Calculated properties

Task: estimate the PBEsol on HSE06 geometries result for Hf on Al's site next to Mg on Al's site in wurtzite AlN (P63mc) (charge +1, spin 1/2, about Cs symmetry, nucleus: Al with 4 N at 1.87 to 1.91 Å, 1.91 Å from the atom with the most spin).
Answer: ²⁷Al nuclear quadrupole coupling constant (NQCC) 4.48 MHz and spin density integrated over the atom's Voronoi cell 0.001 electrons

Task: estimate the r²SCAN on HSE06 geometries result for a complex of a hafnium dopant on an aluminum site and a lanthanum dopant on an aluminum site (HfAl–LaAl) in sapphire (Al₂O₃) (charge 0, spin 1/2, about C3 symmetry, nucleus: Al with 6 O at 1.82 to 1.99 Å, 2.89 Å from the atom with the most spin, mean of 3 alike).
Answer: ²⁷Al nuclear quadrupole coupling constant (NQCC) 4.03 MHz and spin density integrated over the atom's Voronoi cell 0.002 electrons